Simulation summary

Cmcm CaAg(010) on P4/mmm MnIr(110) / r2SCAN+rVV10 / work of separation: 2.46 J/m2 / shortest film–substrate distance: 2.69 Å / contact potential difference Φ(CaAg) − Φ(MnIr): -2.03 eV
cubic ScPtSb(110)/cubic ScNiBi(110) junction / r2SCAN+rVV10 / work of separation: 3.07 J/m2 / shortest film–substrate distance: 2.58 Å / interface dipole barrier: 0.32 eV
Mo(110) on Zr-ended CaZrO3(010) (orthorhombic perovskite structure) / r2SCAN+rVV10 (remark: this method failed a lab check: a work of adhesion's change between two substrates) / work of separation: 1.91 J/m2 / W_adh (upper limit 2 × metal surface energy): 1.91 J/m2 / equilibrium wetting angle θeq: 116 deg
tetragonal Nb5Se4(110)/trigonal SrMg2Sb2(10-11) junction / r2SCAN+rVV10 (remark: this method failed a lab check: work of separation) / work of separation: 0.66 J/m2
P63/mmc Ta3AlC2(0001) on R-3c AlF3(0001) / r2SCAN+rVV10 (remark: this method failed a lab check: work of separation) / work of separation: 2.05 J/m2
film of Rh(001) on BeAl2O4(100) / r2SCAN+rVV10 (remark: this method failed a lab check: a work of adhesion's change between two substrates) / work of separation: 2.06 J/m2 / W_adh (upper limit 2 × metal surface energy): 2.06 J/m2 / equilibrium wetting angle θeq: 109 deg
Hf0.8Nb0.2O1.8N0.2/4H-SiC interface / r²SCAN (remark: a learned potential made the glass) / dielectric film density: 7.946 g/cm^3 / electronic contribution to the insulator's dielectric constant: 4.475
YZn/β-Ga2O3(100) contact / r2SCAN with HSE06 band edges (remark: this method failed its lab check) / Schottky barrier height for electrons: 0.00 eV / Schottky barrier height for holes: 4.18 eV